trigonal yttrium oxyfluoride, point defect Au_Y; HSE06 (remark: this charge state isn't settled); r_min(Au–O), charge state q = -2 2.02 Å; off-center distance of the Au dopant, charge state -2 0.89 Å; r_min(Au–O), charge state q = -4 2.65 Å; off-center distance of the Au dopant, charge state -4 1.09 Å